First-principles data

alpha-Al2O3, V(O) defect, charge +1, spin 1/2, about C2 symmetry, nucleus: Al with 5 O at 1.79 to 1.96 Å, 2.94 Å from the atom with the most spin, mean of 2 alike
functional: HSE06
remark: the isotropic part lacks core polarization
²⁷Al isotropic hyperfine coupling constant: 30.1 MHz
axial hyperfine coupling constant b of ²⁷Al with A∥ = a + 2b: 5.82 MHz

AlN, Al(N) defect, charge 0, spin 1, about C3v symmetry, nucleus: Al with 4 Al at 2.29 to 2.33 Å, part of the defect and with the most spin
functional: HSE06
remark: the isotropic part lacks core polarization
²⁷Al isotropic hyperfine coupling constant: -7.64 MHz
axial hyperfine coupling constant b of ²⁷Al with A∥ = a + 2b: -31.1 MHz